## aqueous species Y(C2H3O2)2(H2O)5⁺, tricapped trigonal prismatic, singlet, ligand bound by 4 carboxyl O; ligand, in any protonation state: acetate
B3LYP-D4/C-PCM with 12 explicit outer waters results
Y–O(ligand carboxyl) bond distance (mean): 2.486 Å
average Y–O distance to the coordinated water molecules: 2.440 Å
number of solute–H···OH₂ hydrogen bonds to the outer waters: 10
total number of HBs accepted from the outer solvating waters: 10